{"compound": "ordered GaP0.2As0.6Sb0.2", "space_group": "No. 44", "method": "GFN1-xTB (tight binding)", "lowest Γ-point phonon frequency excluding acoustic modes (imaginary reported as negative) [cm^-1]": 32.75}